Simulation summary

crystal & symmetry & case & functional & remark & result \\
\hline
reaction cyclo[CH2CH2CH2CHCHCH]* → chd* + H* on Si/Ti-terminated C54-TiSi2(131) (axes a < b < c) & - & chd: 1,3-cyclohexadiene & harmonic transition-state theory on RPBE//rev-vdW-DF2 & - & log10 of the forward rate constant in s⁻¹ at 200 °C 7.3; log10 of the forward rate constant in s⁻¹ at 300 °C 8.2; log10 of the forward rate constant in s⁻¹ at 400 °C 8.9; lg(k$_{rev}$/s⁻¹) at 300 °C, site-normalised, unit coverages 10.0 \\
antipolar orthorhombic (Pbca) HfO2 with Si on 6.25% of the cation sites and Ce on 6.25% of the cation sites & - & stress-free, one quasi-random Hf28Si2Ce2O64 cell & r2SCAN+rVV10 & - & average AIM (Bader) charge of Si 3.27 e; average AIM (Bader) charge of Hf 2.73 e; average AIM (Bader) charge of Ce 2.41 e; average AIM (Bader) charge of O -1.37 e \\
one O atom on free-standing graphene with a four-atom hole (one C and its three neighbours) whose 6 rim atoms each carry one H & - & - & RPBE-D3(0) on r2SCAN+rVV10 geometries & barely checked against measurements & E(host) + E(free atom) − E(host + atom) at the lowest-energy site 4.67 eV; deepest-site energy with respect to half an O$_{2}$ molecule -1.79 eV; energy of the most stable site referenced to the pristine-sheet adatom -2.85 eV \\
clean (10$\bar{1}$0) facet of AlN & - & ordered monolayer of the phosphonic acid C6H7O3P (R-PO(OH)2 → RPO3H* + H*, R = phenyl, H* on a surface anion), 3.24 × 10¹⁴ molecules/cm², 1 per cell & r2SCAN+rVV10 on rev-vdW-DF2 geometries & not checked against measurements; protons moved, so the layer isn't quite the equation's product & monolayer formation energy per molecule from the uncoated substrate and the vapor (negative values favorable) -7.22 eV \\
monoclinic HfO$_{2}$ & #14 & C dopant on an O site complexed with a W dopant on a Hf site, charge +1, spin 1/2, on the O site with 4 Hf at a mean 2.20 Å, about C1 symmetry, nucleus: Hf with 6 O at 2.03 to 2.23 Å and 1 C at 2.44 Å, 2.44 Å from the atom with the most spin & r2SCAN on HSE06 geometries & hardly checked against measurements for such a metal; this charge is never the stable one; the isotropic part lacks core polarization & isotropic hyperfine coupling constant of ¹⁷⁷Hf 37.3 MHz; dipolar ¹⁷⁷Hf hyperfine coupling constant T (A∥ = a$_{iso}$ + 2T) 7.96 MHz \\
Al$_{7}$ScN$_{8}$ & #8 & Ag dopant on an Al site, atomically ordered alloy, substitution at the 2a Wyckoff site, 4 neighbouring N atoms, average site–N distance 1.91 Å, atoms exchanged with the pure elements & HSE06 & not checked against measurements & formation energy with the Fermi level at midgap 6.55 eV; favored charge state for the Fermi level at the gap center -2 e; energy of formation for net charge +4 with the electron chemical potential at the VBM 6.41 eV; energy of formation for net charge +3 with the electron chemical potential at the VBM 6.71 eV; energy of formation for net charge +1 with the electron chemical potential at the VBM 7.33 eV; energy of formation for net charge 0 with the electron chemical potential at the VBM 8.12 eV \\
clean β-Ga$_{2}$O$_{3}$(010) slab & - & ordered monolayer of the phosphonic acid C8H19O3P (R-PO(OH)2 → RPO3H* + H*, R = octyl, H* on a surface anion), 2.91 × 10¹⁴ molecules/cm², 2 per cell & rev-vdW-DF2 & this kind of calculation missed its lab check; protons moved, so the layer isn't quite the equation's product; includes a rearrangement of the surface & film thickness from the topmost atom of the uncoated substrate to the topmost atom of the monolayer, ignoring hydrogen 7.8 Å \\
cubic rocksalt (B1) GaN with lithium and silicon substituting 8.33% and 16.7% of the cations, respectively & - & 0 GPa, Ga$_{36}$Si$_{8}$Li$_{4}$N$_{48}$ quasirandom supercell, single configuration & r2SCAN+rVV10 & - & average AIM (Bader) charge of Ga 1.75 e; average AIM (Bader) charge of Li 0.89 e; average AIM (Bader) charge of Si 3.11 e; average AIM (Bader) charge of N -1.91 e \\
3C-SiC & F-43m & Cl on C's site, charge +2, 1 unpaired electron, no free-carrier scattering, 1e20 defects/cm³ & r2SCAN + T-matrix and Boltzmann transport & this method missed its lab check on dopants that give free carriers; leaves out scattering by the defect's spin or reorientation & average phonon-defect relaxation rate 1/τ at 2 THz, mass mismatch only 0.048 ns⁻¹; average phonon-defect relaxation rate 1/τ at 3 THz, mass mismatch only 0.27 ns⁻¹; average phonon-defect relaxation rate 1/τ at 4 THz, mass mismatch only 1.0 ns⁻¹; average phonon-defect relaxation rate 1/τ at 6 THz, mass mismatch only 8.7 ns⁻¹; average phonon-defect relaxation rate 1/τ at 8 THz, mass mismatch only 44 ns⁻¹; average phonon-defect relaxation rate 1/τ at 12 THz, mass mismatch only 22 ns⁻¹ \\
hexagonal La$_{2}$O$_{3}$ & - & Hf dopant on a La site, charge +1, on the O site with 4 La at 2.37 to 2.45 Å, atom: O with 4 La at 2.30 to 2.57 Å and 3 O at 2.85 to 2.87 Å, part of the defect & r2SCAN ΔSCF & such values missed their lab check & O 1s core-level shift with respect to the site-averaged pristine bulk value -0.03 eV; initial-state contribution to the O 1s core-level shift relative to the average over O sites in the perfect crystal -0.19 eV; ΔE$_{B}$(O 1s) due to final-state effects (vs. site-averaged O in the pristine host) 0.16 eV \\
diffusion of the pair of substitutional S and a vacancy on Si sites along the coincidence interface of tetragonal MoSi2(110) with β-Si3N4(0001) & - & matched at 3:1 surface cells, rotated by 29.9°, Si3N4 strained by 3.1% and 2.8% & r2SCAN & this method missed its lab check; an idealized interface & migration barrier along [$\bar{1}$11] 2.75 eV; activation energy for in-plane migration normal to [$\bar{1}$11] 2.75 eV; minimum migration barrier over directions, relative to the bulk value 1.60 eV; migration barrier in the easiest direction minus the bulk's, plus the segregation energy -0.09 eV \\
uncovered (110) face of molybdenum & - & band of the rock of CH2 bonded to two Mo and O (mixed with the twist of CH2 bonded to two Mo and O; one mode per cell) at the reacting site after the step OMe* → H2C=O* + H* (earlier: OMe is adsorbed alone), cell area 1.1 nm² & PBEsol & such values missed their lab check in r2SCAN+rVV10; the product may have lower forms & harmonic normal-mode frequency 576 cm-1 \\
bilayer of GaSe-type GaInSe2 (Se-Ga-In-Se from the bottom) on ZrSe2 sliding from AbC AccA to AbC BaaB stacking & - & stacking listed bottom to top, anions in uppercase, layers strained to a common in-plane lattice constant & HSE06-D3(BJ) on r2SCAN+rVV10 geometries & not checked against measurements & change in the electrostatic potential jump, upper minus lower vacuum -66.0 mV; switchable out-of-plane polarization P_2D (half the absolute change in dipole per area) 0.292 pC/m \\
W(110) + 0.9 Cl nm⁻² (terrace) & - & etch step *WCl2 + *Cl → WCl3(g) (the W is an adatom, and takes Cl from the terrace), 1.13 nm² surface cell & RPBE//r2SCAN+rVV10 & not checked against measurements & reaction energy excluding product desorption 0.63 eV \\
clean (0001)-oriented β-Si$_{3}$N$_{4}$ surface & - & etch step Br2(g) → Br (on 1 N and 1 Si) + Br (on 1 Si) (Br2 breaking its Br-Br bond), 1.50 nm² surface cell & r2SCAN+rVV10 & not checked against measurements; a lower path may exist; the surface is metastable, as it has a lower form & activation energy from the adsorbed state 0.57 eV; barrier height relative to the separated reactants -0.91 eV; reverse activation energy 0.93 eV \\
amorphous indium-gallium oxide (2:1 In:Ga) & - & In atom (bonded to 6 O and 1 H; to 7 O without the defect; 2.29 Å from the defect) at an O vacancy holding two H (charge 0; as two H on metals; the missing O was bonded to 1 In and 2 Ga; nearest metals Ga at 2.0 Å, Ga at 2.1 Å, In at 2.4 Å, In at 2.9 Å and Ga at 3.6 Å) & r2SCAN & such values missed their lab check, which had only other elements; a learned potential made the glass & quadrupole coupling constant C_Q of ¹¹⁵In -189 MHz; EFG tensor asymmetry 0.58 \\
AlMo$_{3}$ & #223 & Os diffusing by the vacancy mechanism, on the Mo sublattice, in a pair with one Mo vacancy & r2SCAN & - & Bader charge on Os in the most stable configuration -2.09 e; μ(Os) in the lowest-energy state 0 μB; ΔV$_{rel}$ (ground state) -6.2 Å3; nearest osmium-molybdenum separation in the lowest-energy state 2.49 Å; nearest osmium-aluminum separation in the lowest-energy state 2.71 Å \\
the reactant complex of the gas-phase oxidative addition Rh(MeCp) + PH3 → RhH(MeCp)(PH2) & - & triplet & ωB97X-D3(BJ) & - & length of the P–H bond that is cleaved in the reaction 1.41 Å; Mayer bond order for the phosphorus–hydrogen bond that undergoes cleavage in the reaction 0.94; distance between the Rh and P atoms that become bonded in the reaction 2.25 Å; Rh-P Mayer bond order (bond formed by the reaction) 0.87; distance between the Rh and H atoms that become bonded in the reaction 3.14 Å; Rh-H Mayer bond order (bond formed by the reaction) 0.00 \\
clean Si(001)-(2×1) surface & - & band of the rock of CH3 bonded to Ge (mixed with the scissor of GeH2 bonded to C and Si; the lower in wavenumber of 2 such; one mode per cell) at the reacting site after the step GeH3CH3(g) → GeH2CH3* + H* (at the two atoms of one dimer (bare Si and bare Si)), cell area 2.4 nm² & PBEsol & the product may have lower forms & harmonic normal-mode frequency 786 cm-1 \\
c-In$_{2}$O$_{3}$ & - & Ga dopant on an In site complexed with a Ga dopant on an In site, charge +1, spin 1/2, on the In site with 6 O at a mean 2.18 Å and the In site with 6 O at a mean 2.19 Å, about C1 symmetry, nucleus: Ga with 5 O at 1.90 to 2.06 Å, part of the defect, 2.75 Å from the atom with the most spin & HSE06 & - & local spin population from Voronoi analysis -0.006 electrons; local s-channel spin population (PAW-sphere projection) -0.002 electrons; spin-up minus spin-down p occupation in the atom's PAW sphere -0.004 electrons \\
fourth intermediate in the aqueous cleavage of the Si-N bond of SiF3-N(SiH3)2 (a cluster model of silicon nitride) by water & - & 2 further explicit waters, in pure water, associative path; at this point: adduct & ωB97M-V/SMD//B3LYP-D4 & - & WBI of the Si–N bond to the leaving group 0.44; partial charge on the central Si from IAO population analysis 2.00 e; partial charge on the leaving nitrogen from intrinsic atomic orbital analysis -1.12 e; Si-O WBO (newly formed bond) 0.71 \\
TiN(111) slab capped by a complete O plane in place of the next N plane, with one O–H bond per three capping O atoms & - & surface O atom (bonded to 3 Ti, and to Hf of the adsorbate; 0.2 Å above the adsorbate-free surface's top heavy atom) beside reacted Hf(NEtMe)4 (turned into C12H35HfN4 (with H3 from the slab, on O)), 0.62 nm⁻² coverage & RPBE ΔSCF on r2SCAN+rVV10 geometries & its lab check passed, but had no case like this; an idealized termination; other products may be lower; the hole is probably overscreened in this small cell & O 1s BE (vs. E$_{F}$, one-point calibration to experiment) 531.18 eV \\
free-standing (011) slab of polar orthorhombic (Pca21) ZrO$_{2}$ with 10 cation layers & - & uncapped clean surfaces, c-axis polar & PBEsol on r2SCAN+rVV10 geometries & not checked against measurements; it may have no barrier to the lower form; only metastable & vacuum level (VL) offset of the +P face with respect to the −P face -1.73 eV \\
Ru(10$\bar{1}$0) + 1.1 F nm⁻² (terrace) & - & etch step *RuF3 + *F → RuF4(g) (the Ru is an adatom, and takes F from the terrace), 0.92 nm² surface cell & r2SCAN+rVV10 & r2SCAN+rVV10's magnetism here may be an artefact & ruthenium-fluorine distance in the transition-state geometry, for the bond that forms 2.47 Å; Ru-F separation at the saddle point (bond broken in the reaction) 2.44 Å; lower bound for the TS imaginary mode (magnitude) 191 cm-1 \\
amorphous indium gallium zinc oxide with an atomic ratio of In:Ga:Zn = 1:4:1 & - & O atom (bonded to 1 In and 2 Ga at 1.85 to 2.09 Å), pristine, quenched model 3 & r2SCAN & such values missed their lab check; a learned potential made the glass & ¹⁷O quadrupolar coupling constant C_Q 5.58 MHz; EFG tensor asymmetry 0.53 \\
tetragonal TiPbO$_{3}$ & - & vanadium dopant on a Pb site & r2SCAN with HSE06 band edges & less sure for a partly filled d or f shell; the host's gap is unsure; this method missed its lab check & (+3/+1) defect level above the top of the valence band 1.26 eV; (+3/+1) defect level below the bottom of the conduction band 1.79 eV; (+1/0) defect level above the top of the valence band 2.38 eV; (+1/0) defect level below the bottom of the conduction band 0.68 eV \\
a-HfO$_{2}$/ML-WSe$_{2}$ & - & Hf atom (bonded to 7 O at 2.05 to 2.54 Å and 1 F at 2.08 Å; bonded to the added F; 3.0 Å into the amorphous HfO2 from the interface) at an O dangling bond (backed by two Hf) with F in place of the O (charge 0; 1.4 Å into the amorphous HfO2 from the interface) in a stack & HSE06 on HSE06+D3(BJ) geometries & one small model of the interface & net charge on Hf from ground-state IAO population analysis 1.64 e \\
H-saturated Ge(100)-(2×1) dimer surface, one H per dimer atom & - & reaction Ge-H* + AlCl3 → Ge-AlCl2* + HCl (ligand exchange on a hydrogen-ended surface), 1.28 nm² surface cell & r2SCAN+rVV10 & - & zero-point energy correction to the adsorption energy before reaction 0.02 eV \\
Ga vacancy with added 3 H near the interface of SiO2 on the polar faces of GaN & - & depth 3.3 Å in the GaN, Ga-polar (0001) face against SiO$_{2}$, interface 1 & HSE06 & one site in one model; the defect moves or rebonds away from this site; not checked against measurements & E$_{b}$ relative to 3 isolated H atoms (E$_{b}$ > 0 if bound), E$_{F}$ at the valence band maximum of GaN 11.97 eV \\
monoclinic (P21/c) Hf0.5Zr0.5O2 with Gd on 12.5% of the cation sites and F on 6.25% of the anion sites & - & stress-free, one quasi-random Hf14Zr14Gd4O60F4 cell & HSE06 on r2SCAN+rVV10 geometries & not checked against measurements & energy relative to the polar orthorhombic Pca2_1 phase -55.6 meV per formula unit \\
Al$_{3}$Ni$_{2}$ & #164 & F interstitial migration, along the fastest axis, parallel to the (001) plane, HF and H$_{2}$ partial pressures of 1 bar each, dilute-solution approximation, compound formation neglected & PBEsol + harmonic transition-state theory on rescaled r2SCAN geometries and vibrations & not checked against measurements; the barrier within one plane is at rougher settings; one saddle of the network is mostly a move of host atoms, with an assumed prefactor; one hop wasn't confirmed by a DFT saddle, so a barrier may be higher; reaching this path from the most stable site may cost more & log10 permeability in atoms/(m·s) at 100 °C 0.8; log10 permeability in atoms/(m·s) at 400 °C 8.3; log10 permeability in atoms/(m·s) at 800 °C 11.9 \\
first transition state in the aqueous cleavage of the Si-O bond of SiF-O at a corner of the prism Si6O9, on the edge between its two triangles, whose other corners bear H (a cluster model of SiO2) by OH⁻ & - & 3 further explicit waters, etchant at 1 mol/L, associative path; at this point: Si-O forms and H transfer & ωB97M-V/SMD//B3LYP-D4 & - & WBI of the Si–O bond to the leaving group 0.72; partial charge on the central Si from IAO population analysis 1.98 e; partial charge on the leaving oxygen from intrinsic atomic orbital analysis -1.00 e; Wiberg index for the partially formed Si-O bond 0.12 \\